Calculated properties

Task: estimate the SevenNet-0 (machine-learned potential) result for Ba2C2Br (C2/c) (remark: doubtful: it relaxed to a cell whose proportions differ from the given one's by over 8%).
Answer: K0 36 GPa

Q: What does PET-MAD-S 1.6 (machine-learned potential) give for CaMoSe4 (I41/a)?
A: The K0 is 38 GPa.